DFT results

When a neutral nitrogen-site vacancy (next to 3 Si) in rhombohedral Zr3Si3N8 in R3 (28-atom cell) is calculated with r2SCAN0, the computed electronic gap between occupied and empty levels is 0.000 eV. We ran HSE06 hybrid DFT on an antimony-for-selenium substitution (site 2 of 4) in trigonal Hg3Cd3S2Se4 in P3m1 (25% Sb) and found that its computed electronic gap between occupied and empty levels is 0.000 eV. When N substituting for O (site 3 of 8) in LiCuPO4 in P-1 (1 in 16) is calculated with HSE03, the computed electronic gap between occupied and empty levels is 1.808 eV, the net μ_spin per cell is 4.999 μB and the largest atomic spin magnetic moment is 0.776 μB. When triclinic ordered Bi2S1.5Te1.5 in P-1 is calculated with PBE+D3(BJ), the computed electronic gap between occupied and empty levels is 0.156 eV. When a phosphorus-for-silicon substitution (next to 1 Ge and 3 Si) in orthorhombic ordered Ge0.25Si0.75 in Fmm2 (16.7% P) is calculated with DFT (PBE), the computed electronic gap between occupied and empty levels is 0.000 eV. When a selenium-for-sulfur substitution (next to 5 Zr) in tetragonal ordered Hf0.25Zr0.75SiS in I4mm (1 in 8) is calculated with LAK, the computed electronic gap between occupied and empty levels is 0.038 eV. We ran HSE03 on an antimony-for-tin substitution in monoclinic SnZnSe2 in Pm (1 in 8) and found that its computed electronic gap between occupied and empty levels is 0.144 eV, its net μ_spin per cell is 1 μB and its largest atomic spin magnetic moment is 0.268 μB. When a neutral Sb vacancy (site 7 of 7) in InGa4Al2Sb7 in Cm (42-atom cell) is calculated with DFT (PBEsol), the computed electronic gap between occupied and empty levels is 0.000 eV. When Sr substituting for Cs (10-fold site) in Cs2P3 in Fmmm (12.5% Sr) is calculated with DFT (PBEsol), the computed electronic gap between occupied and empty levels is 0.000 eV. We ran vdW-DF-cx on tetragonal ordered Sn0.25Si0.25Ge0.5 in P-4m2 and found that its computed electronic gap between occupied and empty levels is 0.000 eV. We ran WC on cubic Si15Sb in F-43m and found that its computed electronic gap between occupied and empty levels is 0.000 eV. We ran HSE06@PBE on a phosphorus-for-oxygen substitution (4-fold site) in M'-TaYO4 in P2/c (6.25% P) and found that its computed electronic gap between occupied and empty levels is 1.625 eV and its largest atomic spin magnetic moment is 0.206 μB. We ran HSE06 hybrid DFT on a neutral indium-site vacancy (site 1 of 4) in orthorhombic In3P2As in Pmm2 (24-atom cell) (remark: doubtful: the moment doesn't fit the electron count, so bands are partly filled on this k-mesh) and found that its computed electronic gap between occupied and empty levels is 0.000 eV, its net μ_spin per cell is 1.5 μB and its largest atomic spin magnetic moment is 0.268 μB. We ran PBE+D3(BJ) on a bromine-for-selenium substitution (next to 3 Ga) in hexagonal ordered In0.5Ga0.5Se in P6_3mc (under -1.5% of biaxial strain in the (0001) plane, 25% Br) and found that its computed electronic gap between occupied and empty levels is 0.000 eV. We ran HSE03 on Sb substituting for Te (site 3 of 7) in Cd3Hg2Zn2Te7 in R3m (14.3% Sb) (remark: doubtful: the moment doesn't fit the electron count, so bands are partly filled on this k-mesh) and found that its computed electronic gap between occupied and empty levels is 0.000 eV, its net μ_spin per cell is 0.555 μB and its largest atomic spin magnetic moment is 0.215 μB. We ran SCAN on Ge substituting for Al (site 2 of 3) in GaAlAs2 in P3m1 (8.33% Ge) (remark: doubtful: the moment doesn't fit the electron count, so bands are partly filled on this k-mesh) and found that its computed electronic gap between occupied and empty levels is 0.000 eV. We ran DFT-LDA on PbSnSe2 in R-3m and found that its computed electronic gap between occupied and empty levels is 0.016 eV. We ran PW91 on N substituting for O (site 3 of 4) in SnSiO4 in Pc (12.5% N) and found that its computed electronic gap between occupied and empty levels is 1.130 eV. We ran WC on an aluminum-for-cadmium substitution in tetragonal CdS in I4/mmm (under +3% of biaxial strain in the (001) plane, 1 in 16) and found that its computed electronic gap between occupied and empty levels is 0.000 eV. We ran HSE06 hybrid DFT on an ytterbium-for-titanium substitution in cubic TiO2 in Fd-3m (25% Yb) and found that its computed electronic gap between occupied and empty levels is 0.000 eV, its net μ_spin per cell is 2 μB and its largest atomic spin magnetic moment is 0.997 μB. When a neutral barium-site vacancy in tetragonal PbCa2BaO in P4/mmm (30-atom cell) is calculated with revPBE+D3(BJ), the computed electronic gap between occupied and empty levels is 0.000 eV. When trigonal ordered W0.5Mo0.5S1.75Te0.25 in P3m1 is calculated with DFT (PBEsol), the computed electronic gap between occupied and empty levels is 0.050 eV. When a chlorine-for-sulfur substitution (site 2 of 4) in rhombohedral GeSb2S4 in R3m (6.25% Cl) is calculated with rev-vdW-DF2, the computed electronic gap between occupied and empty levels is 0.000 eV. When a neutral antimony-site vacancy in trigonal SbBN2 in P-3m1 (32-atom cell) is calculated with SCAN, the computed electronic gap between occupied and empty levels is 0.068 eV.